[rev-vdW-DF2] elementary step Si3H8(ads) → SiH3SiH2SiH2(ads) + H(ads) on PF3-precovered (2.9 nm⁻²) δ-Ni2Si(100) with Ni termination, indexed in the b < a < c setting, cell cross-section 1.05 nm^2 (remark: the layer rearranges into a higher form than its reference, and a lower one may exist): length of the breaking Si-H bond in the transition state = 2.17 angstrom, abs(ν_imag) at the TS, rigid slab = 302 cm^-1, net adsorbate charge at the transition state from Bader analysis = 0.27 e, zero-point energy correction to the forward activation energy = -0.04 eV